GaMe3 adsorbed on GaN(0001), with three F for every four top Ga atoms, coverage 0.95 per nm², reacted: split into GaC2H6 (on F and Ga) and CH3 (on Ga), 1 Ga-C bond opened by r2SCAN+rVV10 (remark: not checked against measurements; the slab has an unscreened polarization field; other products may be lower) => reaction energy for chemisorption from the gas, with reaction at the surface (negative = exothermic) -3.38 eV